Task: estimate the HSE06 result for tetragonal Mg<sub>2</sub>Pt<sub>3</sub>Ta (space group #123).
Answer: electronic density of states near the Fermi level (within about 0.4 eV) 0.341 states/eV per atom

Task: estimate the r2SCAN result for a neutral gold-on-silver antisite in orthorhombic AgAu<sub>2</sub> (space group #62) (Au-rich environment, 24 atoms per supercell).
Answer: ΔE<sub>f</sub> -0.05 eV

Task: estimate the r2SCAN result for monoclinic Ga<sub>2</sub>MnRhRu<sub>2</sub> (space group #12) (remark: not the ground state).
Answer: electronic density of states near the Fermi level (within about 0.4 eV) 0.545 states/eV per atom, spin polarization P close to the Fermi level 36.22 %, maximum spin magnetic moment on a single atom 3.606 Bohr magnetons and formation energy referenced to the Cmmm phases of MnRh<sub>3</sub>Ga<sub>2</sub> and MnRu<sub>3</sub>Ga<sub>2</sub> 2.745 meV/atom

Task: estimate the r2SCAN result for hafnium replacing yttrium in monoclinic La<sub>2</sub>Mg<sub>5</sub>Y (space group #12) (1 of 4 replaced).
Answer: substitution energy E<sub>sub</sub> 1.20 eV

Task: estimate the rev-vdW-DF2 result for the (110) surface of LaPtGe3 (space group P2/m) (12.0 Å film) (remark: doubtful: it includes the strain energy of another functional's geometry).
Answer: surface energy γ 1.06 J/m^2

Task: estimate the r2SCAN result for Se substituting for Sb in K4Cu2SbBi (space group Amm2) (1 in 4) (remark: doubtful).
Answer: theoretical maximum bandgap in the neighbourhood of the Fermi energy 0.569 eV

Task: estimate the GAM result for platinum replacing boron (site 2 of 4) in β-B<sub>3</sub>Si (1 of 24 replaced) (remark: doubtful: it includes the strain energy of another functional's geometry).
Answer: substitution energy E<sub>sub</sub> 4.11 eV

Task: estimate the PBEsol result for a neutral sodium vacancy (6-fold site) in monoclinic InNa<sub>3</sub>O<sub>8</sub>P<sub>2</sub> (space group #12) (42 atoms per supercell) (remark: doubtful).
Answer: net spin magnetization integrated over the cell 0.396 Bohr magnetons and maximum spin magnetic moment on a single atom 0.034 Bohr magnetons